Calculated properties

Crystal	Space group	Case	Method	Result
intermetallic LaPd3Be2	P6/mmm, hexagonal	-	DFT-r2SCAN	elastic shear modulus 61 GPa; elastic modulus 157 GPa
Na6Mg(SO4)4	C2, monoclinic	-	r2SCAN+rVV10	magnetization M 0.00 μB per atom
CuMn14S14At	I-4	-	DFT-HSE06	density 3.65 g/cm³; decomposition energy (negative if stable) 34 meV atom⁻¹
Zn15RhTe16 (zinc rhodium telluride)	I-43m, cubic	-	DFT-HSE06	calculated energy gap 1.31 eV
intermetallic Pt3In5	C2/m, monoclinic	neutral vacancy on the platinum sublattice	DFT-r2SCAN	change in net magnetic moment per vacancy 0.00 Bohr magnetons
WReCo2B2 (tungsten rhenium cobalt boride)	Pmn21, orthorhombic	neutral vacancy on the cobalt sublattice	DFT-r2SCAN	change in net magnetic moment per vacancy 0.00 Bohr magnetons
PbCu11Zn6AlGe5Se24	P1, triclinic	-	DFT-HSE06	ΔHf -0.49 eV atom⁻¹
Cu2BeSiS4	I-4, tetragonal	-	DFT-HSE06	calculated smallest direct gap 2.99 eV